First-principles data

| Crystal | System | Method | Change in the anion's energy on relaxing from the neutral's geometry [eV] |
|---|---|---|---|
| gaseous Cr(CO)4(PF3) | name: tetracarbonyl(trifluorophosphine)chromium | ωB97M-V//ωB97X-D3(BJ) | -0.33 |